Simulation summary

At the LC-ωPBE-D3(BJ)/SMD//B3LYP-D4 level, H3PO4 attack on a Si(OSiH3)(OH)F-OSiH3 cluster representing SiO2 with Si–O bond rupture in aqueous medium (associative pathway, 3 additional explicit waters, etchant concentration 1 mol/L) (remark: this method missed its lab check; the change with temperature is unreliable) shows a log10 k (Eyring, per bond, k in s⁻¹, 80 °C, 1 M etchant) of 2.9 and a log10 k (Eyring, per bond, k in s⁻¹, 160 °C, 1 M etchant) of 2.8.

At the ωB97M-V//ωB97X-D3(BJ) level, gaseous AlMe(OPh) (name: methyl(phenoxo)aluminium) (remark: not checked against measurements) shows an adiabatic ionization energy (rearranged cation) of 6.20 eV.

According to transition-state theory on HSE06-D3(BJ)//r2SCAN+rVV10, MoCl5 adsorbed on a full inhibitor layer of ethanol (bound by EtOH + OH* → C2H5O* + H2O; 5.4 per nm²), less one molecule per cell, on a-Al2O3 with an OH site density of 7.2 sites/nm² (1.11 nm² supercell) (remark: not checked against measurements; one patch of a glass that a learned potential made; the slab has a lower form; with estimated vibrations) has an Arrhenius activation energy Ea,des for desorption of the intact molecule, T = 400 °C of 0.87 eV, a base-10 logarithm of the rate constant for desorption of the intact molecule in s⁻¹ at 250 °C of 11.1 and a base-10 logarithm of the rate constant for desorption of the intact molecule in s⁻¹ at 400 °C of 12.9.

According to HSE06, Mn on a lattice site in c-elemental silicon (charge -2, spin 5/2, about Td symmetry, nucleus: Si with 4 Si at 2.33 to 2.36 Å, 3.87 Å from the atom with the most spin, mean of 12 alike) (remark: rough, as it's sensitive to the k-mesh; the isotropic part lacks core polarization) has a ²⁹Si a_iso of -4.16 MHz and a ²⁹Si anisotropic HFCC A_aniso (A∥ = A_iso + 2A_aniso) of -0.39 MHz.

At the a collision-limit estimate on r2SCAN-D4//PBE0-D3(BJ) level, the gas-phase reaction Ti(C5Me5)(NEt2)3 → Ti(C5Me5)(NEt2)2 + NEt2 (remark: not checked against measurements) shows a log10 of the upper limit to the high-pressure-limit rate constant (s⁻¹) at 200 °C of -3.8, a log10 of the upper limit to the high-pressure-limit rate constant (s⁻¹) at 300 °C of 0.7 and a log10 of the upper limit to the high-pressure-limit rate constant (s⁻¹) at 400 °C of 3.8.

At the RPBE//rev-vdW-DF2 level, HCO* → CO* + H* on Ir(111) (remark: not checked against measurements) shows a reaction energy at infinite separation of the adsorbed species of -1.24 eV.

At the r2SCAN+rVV10 level, MoO2Cl2 adsorbed on a full inhibitor layer of 1,3-dimethylimidazol-2-ylidene (bound by IMe + H* → C5H9N2*; 0.7 per nm²) on a-SiO2 with an OH site density of 4.1 sites/nm² (1.45 nm² supercell) (remark: one patch of a glass that a learned potential made; the slab has a lower form) shows a closest Cl···H contact, Cl of the molecule to H of the surface of 2.24 Å, a closest Mo···O contact, Mo of the molecule to O of the surface of 2.06 Å, a Δz of the precursor's Mo from the undisturbed layer's top heavy atom, positive above it of 0.6 Å and a Bader net charge of the adsorbate of -0.18 e.

According to r2SCAN-D4//ωB97X-D3(BJ), the gas-phase dissociative ionization e⁻ + Mo(CO)2(PMe3) → Mo(CO)2 + PMe3⁺ + 2 e⁻ (remark: not checked against measurements; a ground state's spin is unsure) has a 0 K thermochemical limit for the reaction of 10.01 eV.

At the r2SCAN level, magnesium- and titanium-codoped wurtzite GaN, with 16.7% and 16.7% of cation sites occupied, respectively (fully relaxed, one Ga32Mg8Ti8N48 SQS, uniform switching through the layered hexagonal (P6_3/mmc) structure) (remark: the same calculation in r2SCAN+rVV10 missed its lab check; real films switch at far lower fields) shows an intrinsic switching field from the maximum slope of the energy path, forward of 26.1 MV/cm and an intrinsic coercive field from max. dE/dP along the path, backward switching of 26.6 MV/cm.

At the r2SCAN+rVV10 level, the reaction B-O + NH3 → B-NH2 + H-O of one molecule with one B-O bond in borosilicate glass with an atomic ratio B:Si = 4:15 (modeled as Si30B8O72) (single representative site, bond length 1.36 Å, bond angle 125° at the leaving O, nearest neighbors 3 O for the attacked B and 1 B and 1 Si for the leaving O) (remark: not checked against measurements; the glass is a bond-switching model) shows an E(pre-reaction complex) − E(empty glass) − E(free molecule) of -0.90 eV.

At the r2SCAN+rVV10 level, the 8-formula-unit perovskite CaTiO3 cell containing 1 Ca in place of Ti and 1 vacant O site (minimum-energy configuration among those sampled, fully optimized, P1 symmetry, a ≤ b ≤ c in pseudocubic notation) (remark: not checked against measurements; the cell is polar, so this may be a frozen ferroelectric's response; includes local shifts around the defects) shows an ionic contribution to the polarization based on formal charges of 14.0 μC/cm².

According to r2SCAN, an O atom (bonded to 1 In, 1 Ga and 1 Zn; 3.66 Å from the defect) at interstitial H (charge -1; as a hydroxyl; nearest metals Ga at 2.3 Å, Zn at 2.4 Å, In at 2.6 Å, Zn at 2.9 Å and In at 3.0 Å) in amorphous InGaZnO4 of low density (4.75 g/cm³) (remark: not checked against measurements; a learned potential made the glass; metals trap two of the electrons, and in HSE06 such forms are almost never as stable as charge +1; without the cell's charged background, about 0.2 eV higher per unit of positive charge; with the core hole its sign may differ) has an initial-state O 1s core-level shift (CLS) from the mean O binding energy in the defect-free film of -0.47 eV and an initial-state O 1s core-level binding energy shift relative to the same atom in the defect-free structure of -0.01 eV.

According to B2GP-PLYP-D3(BJ)//ωB97X-D3(BJ), the gas-phase dissociation HNEt2 → CH3CH2NHCH2CH2 + H (parent molecule: diethylamine) (remark: not checked against measurements) has a bond dissociation energy D_0 of 4.22 eV.

At the rev-vdW-DF2//r2SCAN+rVV10 level, the etch step *NbOCl2 + *Cl → NbOCl3(g) (the Nb is an adatom, and takes Cl from the terrace) on Nb(110) with a terrace Cl coverage of 4.9 nm⁻² (1.23 nm² surface cell) (remark: not checked against measurements; the initial surface has a lower form) shows an activation energy of 0.13 eV.

According to r2SCAN+rVV10, Mg-doped wurtzite ZnO with Mg on 25% of cation sites, filling adjacent (0001) planes one after another (σ = 0, Zn36Mg12O48 supercell) has a unit-cell volume per cation site of 23.43 Å^3, a c/a lattice parameter ratio of 1.592 and a mean dimensionless internal parameter, u of 0.3831.

At the HSE06 level, interstitial O near the Si(001)/Si4O5N2 interface (5.0 Å into the amorphous Si4O5N2 from interface 2, bonded to 1 N + 1 Si at charge 0, bonded to 2 Si at charge -2) (remark: one site in one model) shows a net spin moment of the cell at charge 0 of 0.00 μ_B, a minimum bond length at the O atom (O–N bond), charge state 0 of 1.434 Å and an IAO charge of the O atom, charge state 0 of -0.59 e.

At the transition-state theory on optB88-vdW//r2SCAN+rVV10 level, (cyclopentadienyl)trimethoxohafnium adsorbed on amorphous HfO2 with 6.7 OH per nm² (1.19 nm² cell) (remark: not checked against measurements; one patch of a glass that a learned potential made) shows an Arrhenius activation energy Ea,des for desorption of the intact molecule, T = 250 °C of 2.54 eV, a base-10 logarithm of the rate constant for desorption of the intact molecule in s⁻¹ at 150 °C of -5.4, a base-10 logarithm of the rate constant for desorption of the intact molecule in s⁻¹ at 250 °C of 0.3, a base-10 logarithm of the rate constant for desorption of the intact molecule in s⁻¹ at 350 °C of 4.3 and a base-10 logarithm of the rate constant for desorption of the intact molecule in s⁻¹ at 450 °C of 7.1.

According to r2SCAN+rVV10, EtI adsorbed on bare Cu(111) (not dissociated, surface concentration 1.14E14 cm-2) has a d_min(I_ads-Cu_surf) of 2.71 Å, a largest change in iodine-carbon bond length on adsorption of 0.060 Å, a largest change in d(C–C) from the free to the adsorbed molecule of -0.008 Å and a largest change in carbon-hydrogen bond length on adsorption of 0.006 Å.

According to r2SCAN with HSE06 band edges, Li-site As in ferroelectric lithium metaniobate (R3c) (under the most favourable growth conditions for the dopant, Δμ_As = 0 eV and Δμ_Li = -2.73 eV relative to the elemental phases) (remark: not checked against measurements) has a formation energy (charge +4, Fermi level at VBM) of -11.20 eV, a formation energy (charge +3, Fermi level at VBM) of -7.47 eV, a formation energy (charge +2, Fermi level at VBM) of -4.90 eV and a ΔHf (EF = E_VBM + Eg/2) of -1.14 eV.

At the PBEsol level, an isolated Co adatom on Pd(111) (remark: the same calculation in r2SCAN+rVV10 missed its lab check on metal adatoms) shows an adatom adsorption energy, E_ads = E(slab+atom) − E(slab) − E(atom) of -4.210 eV.

According to r2SCAN, an In atom (neighbours O at 2.10, 2.10, 2.10, 2.13 and 2.22 Å; nearest metal Ga at 2.99 Å) in amorphous multicomponent oxide with In, Ga and Zn cations in a mole ratio of 1:2:1 (non-defective cell, melt-quench realization 2) (remark: not checked against measurements; a learned potential made the glass) has an initial-state In 1s core-level shift (CLS) from the mean In binding energy in the defect-free film of 0.12 eV.

According to r2SCAN+rVV10, a free-standing (110) film of 8 cation layers cut from monoclinic (P21/c) Hf0.5Zr0.5O2 (Hf and Zr in alternate planes, at -1.5% biaxial strain, bare) (remark: not checked against measurements) has an interlayer spacing between cation layers 1 and 2 (numbered from the surface with the higher vacuum level) of 1.304 Å, an interlayer spacing between cation layers 2 and 3 (numbered from the surface with the higher vacuum level) of 2.261 Å, an interlayer spacing between cation layers 3 and 4 (numbered from the surface with the higher vacuum level) of 1.472 Å, an interlayer spacing between cation layers 4 and 5 (numbered from the surface with the higher vacuum level) of 2.167 Å, an interlayer spacing between cation layers 5 and 6 (numbered from the surface with the higher vacuum level) of 1.469 Å and an interlayer spacing between cation layers 6 and 7 (numbered from the surface with the higher vacuum level) of 2.257 Å.

At the rev-vdW-DF2 level, the breakup of a C6 chain into CCCCC and atomic carbon (all adsorbed) on the (0001) face of ruthenium (chain-C6: a chain of bare carbon atoms) shows a length of the breaking C-C bond at the TS of 2.00 Å, an imaginary frequency of the transition state (magnitude, rigid slab) of 426 cm-1, a Q_ads^TS (Bader, net) of -1.71 e and an E_ZPE(TS) − E_ZPE(IS) of -0.05 eV.

According to r2SCAN ΔSCF, C-site F paired with C-site B in 4H-carborundum (4H polytype, charge 0, on the C site with 4 Si at 1.89 Å, atom: Si with 2 C at 1.88 Å and 1 B at 1.97 Å, 2.0 Å from the defect) (remark: such values missed their lab check; the frozen core may make Si's shifts 10 to 20% too large) has a Si 2p binding energy shift with respect to the corresponding site in the pristine bulk of -1.13 eV, a Si 2p XPS chemical shift vs. the mean of all silicon sites in the defect-free crystal of -1.11 eV, an initial-state component of the silicon 2p XPS chemical shift, referenced to the same crystallographic site in the defect-free host of -0.63 eV and a screening contribution to the Si 2p binding-energy shift with respect to the corresponding site in the pristine crystal of -0.50 eV.